compound	space group	theory	remark	formation energy from the elements [eV atom⁻¹]
TiNi4Zn2Ge	Immm	TM	doubtful: it includes the strain energy of another functional's geometry	-0.4